Calculated properties

Within HSE06+D3, CSe$_2$ (carbon diselenide) (P4$_2$/mnm) is found to have a lattice constant a of 5.724 Å, a unit-cell parameter c of 6.476 Å, a density of 2.660 g/cc, an avg. NN distance r$_{NN}$ of 1.686 Å, a min. C–1NN distance of 1.686 Å and a longest C bond length in the first coordination shell of 1.686 Å.
Within PET-OMat-S (machine-learned potential), Hf$_2$CN (I4$_1$/amd) is found to have an average volume per atom of 12.1 Å³ per atom.